Calculated properties

## tetragonal tantalum nitride Ta4N5 (space group I4/m), nickel substituting for tantalum
optB86b-vdW on r2SCAN geometries results
remark: not checked against measurements
defect formation energy of dissolved Ni, chemical potentials fixed by bulk Ni and bulk Ta: 3.43 eV